Computed values

glassy La2Hf2O7, reaction La-O + NH3 → La-NH2 + H-O of one molecule with one La-O bond, one 2.55 Å bond taken as typical, La (attacked, 8 O neighbours) and O (leaving, 1 Hf and 3 La neighbours at 101°, 111° and 115° to the bond), molecule at the site, pre-reaction / r2SCAN+rVV10 (remark: a learned potential made the glass; other bonds change too) / d(La–O) between the attacked and leaving atoms 2.52 angstrom / d(La–N) between the attacked atom and the N from the molecule 2.96 angstrom / separation of the migrating hydrogen from the molecule-derived nitrogen 1.06 angstrom / separation between the departing oxygen and the hydrogen being transferred 1.73 angstrom
glassy La2Si2O7, reaction La-O + HCl → La-Cl + H-O of one molecule with one La-O bond, single 2.41 Å bond chosen for a low TS, attacked La in LaO_7 coordination, leaving O in OSi_1La_2 coordination with angles of 97° and 121° to the bond, in the product / r2SCAN+rVV10 (remark: a learned potential made the glass; other bonds change too; the molecule falls apart with no barrier; the attacked bond doesn't fully break) / d(La–O) between the attacked and leaving atoms 2.71 angstrom / d(La–Cl) between the attacked atom and the Cl from the molecule 3.34 angstrom / separation of the migrating hydrogen from the molecule-derived chlorine 2.09 angstrom / separation between the departing oxygen and the hydrogen being transferred 0.99 angstrom